Calculated properties

According to DFT-HSE06, the complex formed by a N-site vacancy and an In-for-Ga substitution in wurtzite GaN (space group P63mc) (charge +2, spin 1/2, about Cs symmetry, nucleus: Ga with 4 N at 1.92 to 1.95 Å, 3.22 Å from the atom with the most spin) (remark: rough, as it's sensitive to the k-mesh; the isotropic part lacks core polarization) has a ⁶⁹Ga isotropic hyperfine coupling of 23.0 MHz and an axial hyperfine coupling constant b of ⁶⁹Ga (with A∥ = a + 2b) of 0.89 MHz.